{"formula": "Al solute at the fcc Ir Σ7 (321)[-111] STGB", "case": "occupying Ir lattice sites, 1.21 solutes per nm²", "xc": "r²SCAN", "nearest-neighbour Al–Ir spacing (minimum) [Å]": 2.49, "aluminum solute charge by Bader partitioning [e]": 2.22, "normal expansion relative to the clean grain boundary [Å]": 0.00}